Calculated properties

When the reaction O-Ni(C5H5)* + HCOOH → O-Ni(O2CH)* + CpH (co-reactant's ligand exchange; following O-H* + NiCp2 → O-Ni(C5H5)* + CpH; the grafted Ni is bonded to one O of the surface) on silanol-terminated SiO2(101) in the α-cristobalite structure, α_OH = 4.9 OH/nm² (single silanols only) (1.63 nm² simulation cell) is calculated with transition-state theory on rev-vdW-DF2//r2SCAN+rVV10 (remark: r2SCAN+rVV10 missed its lab check on barriers; a barrierless path may exist; a higher saddle may lie on the way; a spin crossing wasn't calculated; the products lie above the transition state), the log rate (base 10, s⁻¹ per free site) with the gas at 1 Torr as the initial state, at 100 °C is 2.2, the log rate (base 10, s⁻¹ per free site) with the gas at 1 Torr as the initial state, at 200 °C is 1.7, the log rate (base 10, s⁻¹ per free site) with the gas at 1 Torr as the initial state, at 300 °C is 1.4, the log rate (base 10, s⁻¹ per free site) with the gas at 1 Torr as the initial state, at 400 °C is 1.2, the log₁₀ of the first-order rate constant for reaction from the adsorbed state, in s⁻¹, at 100 °C is 5.5 and the log₁₀ of the first-order rate constant for reaction from the adsorbed state, in s⁻¹, at 200 °C is 6.9. When Rh(111) slab, initially bare, with S surface coverage of 12.1 atoms per square nanometre (in-plane supercell area: 0.75 nm2) is calculated with r2SCAN+rVV10 (remark: a rebuilt layer, which a real surface needn't reach; from a provisional projection; r2SCAN+rVV10's magnetism here may be an artefact), the initial-state average ICOHP of the back bonds to Rh left unbroken, for surface Rh that gains 1 added S neighbours is -1.23 eV and the final-state average ICOHP of the unbroken back bonds to Rh of surface Rh atoms having 1 added S neighbours is -1.11 eV. We ran r2SCAN+rVV10 on rev-vdW-DF2 geometries on an ordered monolayer of the alkyne C20H38 (R-C≡CH → RCC* + ½ H2, R = octadecyl) on bare Ta(110) (remark: this kind of calculation missed its lab check) and found that its surface coverage that minimizes the energy per molecule (out of 3.72, 4.35 and 5.21) is 3.72 molecules/nm². We ran DFT-r2SCAN on interstitial H near SiO2-covered polar faces of Al0.25Ga0.75N (amorphous SiO2 side of interface 2, 2.4 Å in, Al0.25Ga0.75N N face (000-1), bonds to 1 O when q = +1, to 1 Ga when q = -1) (remark: one site in one model; shallow levels aren't counted; its depth differs with its charge) and found that its charge state with minimum formation energy at the Al0.25Ga0.75N VBM is 1 e and its lowest-energy charge state with the Fermi level at the Al0.25Ga0.75N CBM is -1 e. When a Ga atom (bonded to 4 O; 3.48 Å from the defect) at an O vacancy holding one H (charge +1; as H on metal; the missing O was bonded to 3 Ga; nearest metals Ga at 1.7 Å, Ga at 1.9 Å, Ga at 2.4 Å, Ga at 3.6 Å and Ga at 3.8 Å) in a-InGaZnO (In:Ga:Zn = 1:4:1) is calculated with DFT-r2SCAN (remark: not checked against measurements; a learned potential made the glass; without the cell's charged background, about 0.2 eV higher per unit of positive charge; with the core hole its sign may differ), the initial-state Ga 1s core-level binding energy shift relative to the Ga average in the defect-free film is -0.10 eV and the initial-state gallium 1s core-electron binding energy minus that of the same atom without the defect is 0.22 eV. When N diffusion along the coincidence interface of Mo(110) with TiN(001) (domain-matched at 12:10 surface unit cells, 26.2° twist, TiN carrying strains of -1.9% and -4.1%) is calculated with DFT-PBEsol (remark: the same calculation in r2SCAN missed its lab check; an idealized interface), the nitrogen interstitial migration energy in the [-111] direction is 1.67 eV and the nitrogen interstitial migration energy in the [1-12] direction is 1.68 eV. When antipolar orthorhombic (Pbca) HfO2 co-doped with 3.12 cat.% Sc and 3.12 cat.% V (0 GPa, Hf30ScVO64 quasirandom supercell, single configuration) is calculated with r2SCAN+rVV10 (remark: not checked against measurements), the calculated band gap (counting any defect levels) is 2.0 eV. When CH3NCCH2* → CH2CNCH2* + H* on η2-CuAl(001) (Al/Cu-terminated, axis convention b < c < a) is calculated with RPBE//rev-vdW-DF2 (remark: the barrier may be too low, as DFT didn't follow the whole path), the activation barrier relative to the adsorbed reactant is 1.66 eV and the TS energy vs. gas-phase reactant is -0.15 eV. When N substituting for O near the a-Al2O3/a-InGaZn4O7 interface (a-Al2O3 side, 0.3 Å from interface 1, local coordination 1 Al + 1 Ga + 2 Zn) is calculated with DFT-HSE06 (remark: one site in one model; includes a wider rearrangement of the stack; not converged with the cell's size; this method missed its lab check; includes rebonding), the ΔQ (+4/+2) is 21.9 amu^½ Å. We ran binary-encounter-Bethe (BEB) theory on G0W0 levels//ωB97X-D3(BJ) on gaseous V(NMe2)3 (name: tris(dimethylamido)vanadium) (remark: not checked against measurements) and found that its total electron-impact ionization cross section at 8 eV is 0.145 Å², its total electron-impact ionization cross section at 10 eV is 1.33 Å², its total electron-impact ionization cross section at 12 eV is 2.76 Å², its total electron-impact ionization cross section at 15 eV is 5.75 Å², its total electron-impact ionization cross section at 20 eV is 12.6 Å² and its total electron-impact ionization cross section at 30 eV is 22.2 Å². When MoCl4_ad on the Si termination of tetragonal MoSi2(112) already bearing Cl adatoms at an areal density of 8.1 nm⁻² (periodic surface cell of 1.24 square nanometres) is calculated with rev-vdW-DF2 (remark: this method missed its lab check on clean surfaces; the surface itself rearranges; the layer has a lower arrangement that the search missed; may include a further rebuilding of the surface), the adsorbate binding energy (negative = attractive) is -0.40 eV. When a surface Zn atom (bonded to 3 O, and to O of the adsorbate; 1.3 Å below the adsorbate-free surface's top heavy atom) beside the adsorbed product of the step O-SnMe3* + H2O → O-SnMe2(OH)* + CH4 (earlier: SnMe4 binds at O-H and loses Me as CH4) on hydroxylated (0001) surface of wurtzite ZnO with 5.6 bridging OH groups per nm² (surface coverage 0.92 nm⁻²) is calculated with r2SCAN ΔSCF on r2SCAN+rVV10 geometries (remark: its lab check passed, but had no case like this; the slab has an unscreened polarization field; the slab's own field lowers the top's lines by roughly 0.2 eV against the substrate's; the product may have lower forms), the ΔBE(Zn 2p3/2) vs. the substrate peak is 0.09 eV and the initial-state term of ΔE_B(Zn 2p3/2) relative to the substrate line is -0.04 eV. We ran HSE06-D3(BJ)//r2SCAN+rVV10 on the reaction OH* + MeSO3H → O3SMe* + H2O (surface group's replacement) on hydroxylated MgO(111) with 13.1 bridging OH per nm² (0.91 nm² simulation cell) (remark: not checked against measurements; a higher saddle may lie on the way; a lower path may exist; the saddle covers only a later part of the step; the saddle covers only part of the step; the saddle may be that of another motion) and found that its reverse barrier (largest rise from a minimum to a saddle) is 1.02 eV. We ran HISS + one-dimensional multiphonon theory with HSE06 coupling on the C_Si–Ti_Si pair in β-Si3N4 in P6_3/m (M_tot = 1 μ_B at q = -1, M_tot = 0 μ_B at q = -2, metastable state at q = -2) (remark: it has rearranged away from the named sites; a lower electronic state was found; one vibration describes it poorly; such values missed their lab check badly, and real capture can be far faster) and found that its direct multiphonon electron capture cross-section at room temperature, charge state -1 is 8.8e-18 cm². We ran PBEsol at r2SCAN's lattice on magnesium substituting for silicon next to vanadium substituting for silicon in 4H-SiC (4H polytype, charge -1, Cs symmetry, local vibrational mode: the 2nd highest of 5, mostly of atoms other than the defect's Mg, in a phonon gap) (remark: its lab check passed, but had no case like this; the structure may be metastable in r2SCAN) and found that its harmonic frequency ω is 700 cm-1. When the Ga_Si substitutional defect near the SiO2/GaN interface, polar-face model (amorphous SiO2 on GaN(0001) (Ga face), interface no. 1, 2.0 Å from the interface into the SiO2, site with 4 O nearest neighbours) is calculated with TASK (remark: one site in one model; involves a charge at which the stack's own anions bond to each other; the same calculation in HSE06 missed its lab check), the disproportionation energy U_eff for 2 D^q → D^(q+1) + D^(q−1), q = 0 is 0.79 eV.